DFT results

Vacancy-mediated migration of Mg in HfC (hafnium monocarbide) [Fm3̄m, no. 225] (on the Hf sublattice, in a pair with one Hf vacancy) was studied in r2SCAN, where its Bader charge of Mg in the lowest-energy configuration equals 1.67 e, its magnetic moment of the magnesium atom in the minimum-energy configuration equals 0.04 Bohr magnetons, its defect relaxation volume in the ground state equals 2.0 Å^3 and its nearest magnesium-carbon separation in the lowest-energy state equals 2.26 angstrom.
Within harmonic transition-state theory on r2SCAN+rVV10//rev-vdW-DF2, the dissociation SiH₃N(CH₃)₂* → SiH₂N(CH₃)₂* + H* on the mixed Ru/Si-terminated RuSi(110) surface (CsCl structure) precovered with 2.1 tmm per nm² (0.97 nm² cell, tmm: trimethylenemethane) (remark: the same calculation in rev-vdW-DF2 missed its lab check on clean surfaces' barriers; may be too fast, as any rise to the separated fragments isn't counted) is found to have a log10 of the unblocked reaction probability per gas-surface encounter at 300 °C (no blocking by the layer) of 0.0.
A nearest-neighbor Sn_Si–Cuᵢ pair in diamond cubic elemental silicon [Fd3̄m, no. 227] (charge 0, spin 1/2, about C2v symmetry, nucleus: Si with 4 Si at 2.35 to 2.36 Å, 4.8 Å from the atom with the most spin, mean of 2 alike) was studied in PBEsol on HSE06 geometries (remark: probably depends on the cell's size; the isotropic part lacks core polarization), where its isotropic hyperfine constant a(²⁹Si) equals -68.4 MHz and its ²⁹Si anisotropic hyperfine parameter b (with A∥ = a + 2b) equals -2.23 MHz.
The reaction Si-Si + HCl → Si-Cl + H-Si of one molecule with one Si-Si bond in silicon-rich amorphous SiN:H containing 13 at.% hydrogen (modeled as Si₅₂N₅₆H₁₆) (one 2.43 Å target bond screened for a low TS, attacked Si coordinated by 3 N and 1 Si, leaving Si coordinated by 1 H, 2 N and 1 Si at 106°, 110° and 117° to the bond) was studied in rev-vdW-DF2 on r2SCAN+rVV10 geometries (remark: the same calculation in r2SCAN+rVV10 missed its lab check on reaction energies; the glass is a bond-switching model; other bonds change too; the attacked bond doesn't fully break), where its ΔE_rxn (vs. free molecule + empty glass, negative = favourable) equals 0.46 eV.
AlN (wurtzite), Li content 2.08% and Hf content 4.17% of cation sites (unstressed, one Al₄₅Hf₂LiN₄₈ SQS, uniform polarity inversion across the flat-layer hexagonal state) was studied in PBEsol (remark: not checked against measurements), where its ΔE_sw (switching barrier) equals 150.7 meV per formula unit, its energy difference between the reversed and initial states at fixed dopant positions equals -1.9 meV per formula unit and its switched charge density along c divided by two (P_s) equals 130.0 μC/cm2.
An F atom (bonded to C, and to Ti of the surface) of intact adsorbed CF3 on clean (001)-oriented C54 TiSi₂ surface (surface concentration Γ = 0.64 nm⁻²) was studied in r2SCAN+rVV10 (remark: the thin slab distorts; the surface is metastable, as it has a lower form), where its F–C bond length equals 1.46 angstrom, its F–Ti bond length to the surface equals 2.24 angstrom and its height along the surface normal, measured from the adsorbate-free slab's topmost heavy atom equals 2.0 angstrom.
Ag at the Σ3 [11̄0] symmetric tilt grain boundary with (111) boundary plane in bcc W (segregant areal density 1.44 nm^-2) was studied in r2SCAN (remark: this method missed its lab check), where its min. E_seg, E(most stable segregation site) − E(most stable site in bulk W) equals -1.44 eV.
The reaction H2O → OH* + H* (dissociative adsorption) on pristine Ni(111) surface (surface supercell of 0.83 nm²) was studied in r2SCAN+rVV10 (remark: this method missed its lab check on barriers), where its activation energy from the adsorbed state equals 1.00 eV, its ΔE‡ measured from the infinitely separated reactants equals 0.41 eV and its backward reaction barrier equals 1.65 eV.
An In atom (bonded to 5 O at 2.07 to 2.23 Å) in amorphous In-Zn oxide (In:Zn = 2:1) (defect-free, quenched sample 7) was studied in r2SCAN with semicore states (remark: such values missed their lab check, which had only other elements; a learned potential made the glass; the sign means little, as η is near 1), where its quadrupole coupling constant C_Q of ¹¹⁵In equals 265 MHz.
Within r2SCAN + Boltzmann transport, Ni₃Sn₄ [C2/m, no. 12] (remark: this method missed its lab check) is found to have a ρ_xx at 673 K (phonon-limited, along a) of 48.0 uOhm cm, an intrinsic (phonon) resistivity ρ_yy along b at 673 K of 21.8 uOhm cm, a zz component of the phonon-limited resistivity tensor at 673 K of 39.6 uOhm cm, a xz element of the intrinsic (phonon) resistivity tensor at 673 K of 14.3 uOhm cm and a phonon-limited electrical resistivity at 673 K, averaged over directions of 30.7 uOhm cm.
Within PBEsol ΔSCF on HSE06+D3(BJ) geometries, an O atom (bonded to 2 Al at 1.72 to 1.74 Å with an angle of 119°; 3.1 Å from the defect's centre; 1.6 Å into the amorphous Al2O3 from the interface) at an O dangling bond (backed by two Al) (charge -1; 1.1 Å into the amorphous Al2O3 from the interface) in a stack of amorphous Al₂O₃ film on a monolayer of MoS₂ (remark: atoms' shifts narrowly missed their lab check; one small model of the interface; includes a wider rearrangement of the stack) is found to have an O 1s binding energy shift relative to the average inside the defect-free amorphous Al₂O₃ of -1.91 eV, an initial-state part of ΔE_B(O 1s) w.r.t. the mean E_B of interior sites in amorphous Al₂O₃ with the defect absent of -1.56 eV and a final-state shift ΔE_FS(O 1s) vs. the mean line inside a-Al₂O₃ without the defect of -0.35 eV.
A nearest-neighbor Li_Al–Ti_Al pair in wurtzite aluminium nitride (charge -2, spin 1/2, about Cs symmetry, nucleus: Al with 4 N at 1.83 to 1.90 Å, 2.95 Å from the atom with the most spin, mean of 2 alike) was studied in r2SCAN on HSE06 geometries (remark: the isotropic part lacks core polarization), where its isotropic hyperfine parameter a for ²⁷Al equals 14.0 MHz and its ²⁷Al anisotropic hyperfine constant b (A∥ = a + 2b) equals 0.52 MHz.
Within HSE06 on r2SCAN geometries, a metal with a share of the trapped electrons at interstitial H (charge -1; with two electrons trapped on metals) in amorphous In-Ga-Zn oxide (In:Ga:Zn = 1:1:2) (remark: such values missed their lab check, which had only other elements; a learned potential made the glass; most sites may ionize in a larger cell; some sites aren't minima in HSE06; most sites include a lasting rearrangement of the glass; most sites are probably less stable than at charge +1) is found to have a ¹¹⁵In NMR quadrupolar coupling magnitude abs(C_Q), averaged over 29 In sites of 300 MHz, a ¹¹⁵In C_Q magnitude (min. of 29 In sites) of 93 MHz, a largest ¹¹⁵In NMR quadrupolar coupling magnitude C_Q among 29 sites where the atom in question is indium of 438 MHz, a SD (1σ) of abs(C_Q) for ¹¹⁵In over 29 In sites of 101 MHz, an average absolute ¹¹⁵In quadrupole coupling constant C_Q for the 9 sites where In is bonded to 3 O of 332 MHz and an average absolute ¹¹⁵In quadrupole coupling constant C_Q for the 14 sites where In is bonded to 4 O of 308 MHz.
The band of the antisymmetric C-H stretch of CH3 bonded to C (4 modes per cell) at the reacting site before the step O-H* + (O)2Hf(NEtMe)2* → (O)3Hf(NEtMe)* + HNEtMe (earlier: Hf(NEtMe)4 binds at O-H and loses NEtMe as HNEtMe, then the grafted group loses NEtMe as HNEtMe to another O-H) on amorphous SiO2 with 4.1 OH per nm² (1.5 nm² cell) was studied in PBEsol (remark: not checked against measurements; one small patch, and a learned potential made the glass; rough, from few k-points), where its per-cell infrared absorption intensity summed over x and y in the surface plane equals 28 km/mol.
An O atom (bonded to 2 Ga and 1 Zn; 2.96 Å from the defect) at an O vacancy (charge 0; the missing O was bonded to 2 Ga and 1 Zn; nearest metals Ga at 1.5 Å, Ga at 1.6 Å, Zn at 2.2 Å, Zn at 3.6 Å and Zn at 3.6 Å) in amorphous InGaZnO_x (In/Ga/Zn molar ratio 1/4/1) was studied in HSE06 on r2SCAN geometries (remark: such values missed their lab check; a learned potential made the glass), where its ¹⁷O QCC (C_Q) equals 6.44 MHz.
Within transition-state theory on RPBE with PBEsol's prefactor, isolated Cr(ads) at step B (triangular microfacet) of Rh(111) (remark: the same calculation in r2SCAN+rVV10 missed its lab check on barriers; the search for paths was incomplete; a saddle lies slightly off the traced path) is found to have a terrace hopping rate per path at 25 °C of 2.3e+10 s⁻¹ and a terrace hopping rate per path at 100 °C of 6e+10 s⁻¹.
[Mg(C₂H₃O₂)(OH)(H₂O)₄](aq) (octahedral, singlet, ligand bound by 1 carboxyl O; ligand, in any protonation state: acetate) was studied in ωB97M-V/SMD//B3LYP-D4 with 12 explicit outer waters, where its combined IAO charge of all outer-sphere H2O molecules equals -0.07 e.
Within HISS, the Sc_Hf defect in HfZrO₄ (hafnium zirconate) [Pc, no. 7] (net magnetization 2 μB (q = +1), 1 μB (q = 0)) (remark: the same atoms are lower as another defect; such values missed their lab check) is found to have a vertical PL energy, conduction band electron captured by the defect at q = +1 of 4.03 eV.
Within TASK on r2SCAN geometries, β-Ga2O3 (C2/m) with P on 4.17% of the Ga sites (1.6×10²¹ cm⁻³) (periodic array of neutral dopants, site beside 4 O, at the undoped r2SCAN lattice, site symmetry m, no spin-orbit coupling) (remark: not checked against measurements; another form is close in energy, and other methods may prefer it; the conduction band edge is ill-defined) is found to have a dopant-induced shift of the lowest CBM sublevel of -1.412 eV, an unfolding weight of the lowest-energy CBM sublevel of 29 %, a dopant-induced shift of the second-lowest CBM sublevel of 0.385 eV and an unfolded spectral weight of the second-lowest component of the split conduction band minimum of 68 %.
Within HSE06, the Rhᵢ defect in monoclinic hafnium dioxide (lowest-energy structure taken separately for each charge) (remark: not checked against measurements) is found to have a lowest diagonal component of the elastic dipole tensor in its principal axes, for charge state +1 and a Fermi level at the valence band edge (positive if it swells the crystal) of 5.4 eV, an intermediate principal value of the elastic dipole tensor (positive = expansive) for charge state +1, Fermi level at the VBM of 12.2 eV and a most positive principal value of the elastic dipole tensor for charge state +1, Fermi level pinned at the VBM (positive for an expansive defect) of 18.2 eV.
The Co_C defect in 3C-carborundum (charge state +2, 1 unpaired electron, off-center Co, resembling a vacancy-interstitial pair, phonon-carrier scattering neglected) was studied in r2SCAN + T-matrix and Boltzmann transport (remark: this method missed its lab check on dopants that give free carriers; the defect's scattering is probably a little low; leaves out scattering by the defect's spin or reorientation; may not be converged in the phonon mesh; rough, as a distortion around the defect is nearly unstable), where its defect density threshold for 10% suppression of κ_ph at room temperature equals 1.6e+18 cm⁻³ and its defect density threshold for 50% suppression of κ_ph at room temperature equals 2.5e+19 cm⁻³.
Within harmonic transition-state theory on optB88-vdW//rev-vdW-DF2, the fragmentation of adsorbed Ni(PF₃)₄ into Ni(PF₃)₃ and PF₃ adspecies on Al-terminated Ni₂Al₃(101̄1) (remark: the same calculation in rev-vdW-DF2 missed its lab check on barriers; only an estimate, as no saddle converged) is found to have a log10(k_f/s⁻¹) at 200 °C of 6.4, a log10(k_f/s⁻¹) at 300 °C of 7.5, a log10(k_f/s⁻¹) at 400 °C of 8.3 and a log10 of the reaction probability per gas-surface collision at 300 °C of -3.9.
the reaction Ir(EtCp)(cod)* → Ir(cyclo[CCH2CH2CHCHCH2CH2CH])(EtCp)* + H* on Ir(211) precovered with 1.1 (EtCp) per nm² (1.82 nm² cell, cod: 1,5-cyclooctadiene) was studied in harmonic transition-state theory on RPBE//rev-vdW-DF2 (remark: the barrier may be far too high, as the path may not begin at the reactant's lowest pose; the layer rearranges into a higher form than its reference, and a lower one may exist; the search may have missed a lower arrangement of the layer; any barrier to entering the layer is left out; may be too fast, as any rise to the separated fragments isn't counted), where its log10 of the unblocked reaction probability per gas-surface encounter at 300 °C (no blocking by the layer) equals -19.7.
Si-substituted GaAlAs₂ (P-4m2, 12.5% of the Ga sublattice, dopant concentration 1.4×10²¹ cm⁻³) (ordered alloy, neutral dopants in a periodic supercell, undoped r2SCAN lattice parameters, without SOC) was studied in LAK on r2SCAN geometries (remark: the same calculation in HSE06 missed its lab check), where its m*_opt ∥ c (undoped host, rigid bands, same n) equals 0.424 m_e and its basal-plane (⊥ c) electron conductivity mass of the pristine host under equivalent rigid-band n-type doping equals 0.369 m_e.